{"formula": "triclinic intermetallic Ta3W2Mo2", "sg": "P-1", "case": "(010)-oriented surface, 17.9 Å slab", "xc": "DFT-r2SCAN", "remark": "doubtful: a label or description may not fit the structure that was computed", "work function φ [eV]": 4.37}
{"formula": "tetragonal intermetallic TiTaNbRh", "sg": "P4mm", "case": "(110)-oriented surface, 4.5 Å slab", "xc": "DFT-r2SCAN", "work function φ [eV]": 4.28}